Simulation summary

Compound & Symmetry & Case & Theory & Remark & Result \\
\hline
MgYIn & P-62m & Zn substituting for Mg, 16.7% Zn & PBEsol & - & mean density of states in a window of roughly ±0.4 eV centred on EF 0.321 states/eV per atom \\
trigonal HfZrS3Te & P-3m1, #164 & - & rev-vdW-DF2 & - & mean density of states in a window of roughly ±0.4 eV centred on EF 0.286 states/eV per atom \\
B1 ScSe & - & - & HSE06 & - & mean density of states in a window of roughly ±0.4 eV centred on EF 0.509 states/eV per atom \\
L12 TiAl3 & Pm-3m & W substituting for Ti, 6.25% W & PBEsol & - & mean density of states in a window of roughly ±0.4 eV centred on EF 0.559 states/eV per atom \\
delafossite PdCoO2 & R-3m & Bi substituting for Co, 14.3% Bi & HSE06 & - & mean density of states in a window of roughly ±0.4 eV centred on EF 0.132 states/eV per atom \\
orthorhombic Nb2MoVS8 & Pmm2, #25 & - & PBEsol & - & mean density of states in a window of roughly ±0.4 eV centred on EF 0.525 states/eV per atom; spin polarization ratio near the Fermi energy -6.45 %; maximum local spin moment 1.068 Bohr magnetons \\
orthorhombic Sr2Ir3CuGe4 & C222, #21 & - & BEEF-vdW & - & mean density of states in a window of roughly ±0.4 eV centred on EF 0.591 states/eV per atom \\
tetragonal K2AuBr4 & P4/mmm, #123 & v(K)× defect, 28-atom supercell & r²SCAN+SOC & - & mean density of states in a window of roughly ±0.4 eV centred on EF 0.320 states/eV per atom \\
monoclinic LaPdGa2Si & C2, #5 & - & HSE06 & - & mean density of states in a window of roughly ±0.4 eV centred on EF 0.211 states/eV per atom \\
Ba2YAg3Bi4 & P-4m2 & neutral Ba vacancy, 30-atom cell & r2SCAN & - & mean density of states in a window of roughly ±0.4 eV centred on EF 0.288 states/eV per atom \\
tetragonal Mg2Rh5B2Ge & P4/mbm, #127 & - & PBEsol & - & mean density of states in a window of roughly ±0.4 eV centred on EF 0.226 states/eV per atom \\
cubic ScCu4Sn & F-43m, #216 & Li(Cu) defect, 1/16 substitution & r2SCAN & - & mean density of states in a window of roughly ±0.4 eV centred on EF 0.543 states/eV per atom \\
tetragonal HfTiGe & P4/nmm, #129 & v(Ge)× defect, 24-atom supercell & PBEsol & - & mean density of states in a window of roughly ±0.4 eV centred on EF 0.867 states/eV per atom \\
D022 VPt3 & - & Ir(V) defect, 1/8 substitution & PBEsol & - & mean density of states in a window of roughly ±0.4 eV centred on EF 0.924 states/eV per atom; spin polarization ratio near the Fermi energy 14.90 %; total magnetization of the cell 3.288 Bohr magnetons; maximum local spin moment 0.856 Bohr magnetons \\
tetragonal HfTiIr2Co2Zn2 & P-4m2, #115 & Zn(Hf)× defect, 32-atom supercell & HSE06 & doubtful: the average over energy may be far from the value at the Fermi level itself, and can even change the other way & mean density of states in a window of roughly ±0.4 eV centred on EF 0.175 states/eV per atom \\
tetragonal Ag2CuSbS4 & I-42m, #121 & - & mBEEF & - & mean density of states in a window of roughly ±0.4 eV centred on EF 0.179 states/eV per atom \\